Simulation summary

bare Ru(0001), C atom (bonded to 3 H and C; one of 2 alike) of intact adsorbed acetone, coverage 0.99 per nm² by PBEsol ΔSCF on r2SCAN+rVV10 geometries -> Fermi-referenced C 1s XPS binding energy calibrated to a single measured peak 284.35 eV
H2O(ads) → OH(ads) + H(ads) on Si-terminated Mo5Si3(110) by optB88-vdW//rev-vdW-DF2 (remark: the same calculation in rev-vdW-DF2 missed its lab check) -> reaction barrier measured from the adsorbed reactant 0.59 eV, transition-state energy relative to the gas-phase reactant 0.12 eV
methyl-terminated OSG (SiCOH) with Me/Si ≈ 0.67 (Si27C18O45H54 cell), reaction Si-CH3 + H2O → Si-OH + CH4 of one molecule with one Si-CH3 bond, a single typical 1.84 Å bond between the attacked Si (bound to 3 O, 1 C) and the leaving C (bound to 3 H, 1 Si, angles to the bond 109°, 110°, 113°) by r2SCAN+rVV10 (remark: not checked against measurements; the glass is a bond-switching model) -> energy of the unreacted molecule adjacent to the bond vs. the isolated molecule and guest-free glass -0.43 eV
pristine (-111) facet of m-ZrO2, O atom (in OH; bonded to H, and to Zr of the surface; accepting an H bond from O) of reacted H2O (split into OH (on Zr) and H (on O)), surface coverage 0.75 nm⁻² by r2SCAN on r2SCAN+rVV10 geometries (remark: other products may be lower) -> O Bader charge (ground state) -1.27 e, Bader charge on O in the core-hole state, including the charge of the hole -0.77 e, ΔN_Bader of the adsorbate (core-hole state minus ground state, overestimates charge transfer) 0.29
reaction Ti(CH3)2Cp2* → Ti(cyclo[CCHCHCHCH])(CH3)2(Cp)* + H* on Si-terminated TiSi(210) (axes b < c < a) by optB88-vdW//rev-vdW-DF2 (remark: the same calculation in rev-vdW-DF2 missed its lab check) -> reaction barrier measured from the adsorbed reactant 1.22 eV, transition-state energy relative to the gas-phase reactant 0.04 eV
hafnon (hafnium(IV) silicate), Mo interstitial defect (Mo(i)) by HSE06 hybrid DFT -> shortest Mo–O separation, defect charge +6 1.73 Å, shortest Mo–O separation, defect charge +5 1.73 Å, shortest Mo–O separation, defect charge +3 2.02 Å, shortest Mo–O separation, defect charge +2 2.08 Å, shortest Mo–O separation, defect charge +1 2.14 Å, shortest Mo–O separation, defect charge 0 2.16 Å
Zn(iPr)2 adsorbed on α-cristobalite SiO2(101) with 4.9 single silanols per nm², associative (non-dissociative) adsorption at 0.61 nm⁻² by r2SCAN+rVV10 -> Bader charge on the adsorbate (net, positive for electron loss) 0.02 e, ΔE_vac on adsorption -0.05 eV
[Pt(OH)5(H2O)]⁻ in aqueous solution, octahedrally coordinated, singlet spin state by B3LYP-D4/C-PCM with 12 explicit outer waters -> mean Pt–O(hydroxido) bond length 2.017 Å, Pt–water bond distance (avg.) 2.084 Å, average number of H-bonds donated to outer-shell waters 6.3, average number of hydrogen bonds accepted from outer-sphere water molecules 9.7